| compound | space group | case | functional | remark | result |
|---|---|---|---|---|---|
| Sn2C9Si | P3m1 | - | HISS | doubtful: this method may have relaxed the cell to another structure than the given one | density of states within about 0.4 eV of the Fermi level 0.092 states/eV per atom |
| Cd3HgS4Sn4 | Cm | +2% [001] uniaxial strain | HSE06 | - | density of states within about 0.4 eV of the Fermi level 0.154 states/eV per atom; energy relative to the unstrained cell 0.856 meV/atom; uniaxial stress, positive in tension 0.492 GPa |
| YPtAuAg | F222 | - | SG4 | - | density of states within about 0.4 eV of the Fermi level 0.376 states/eV per atom |
| As4GaIn4N | Imm2 | - | HSE06 | - | density of states within about 0.4 eV of the Fermi level 0.033 states/eV per atom |
| In3NPSb | P1 | - | r2SCAN | - | density of states within about 0.4 eV of the Fermi level 0.105 states/eV per atom |
| W2ZnO4 | Fd-3m | -2.25% biaxial strain in the (111) plane | HISS | - | density of states within about 0.4 eV of the Fermi level 0.298 states/eV per atom; energy relative to the unstrained cell 4.318 meV/atom; mean in-plane stress, positive in tension -2.655 GPa |
| As4Sn3Y | Pm-3m | - | r2SCAN | doubtful | density of states within about 0.4 eV of the Fermi level 0.290 states/eV per atom |
| indium antimonide (InSb) | Cmcm | biaxial ε_∥ = +3.6%, (010) plane | AM05 | - | density of states within about 0.4 eV of the Fermi level 0.455 states/eV per atom |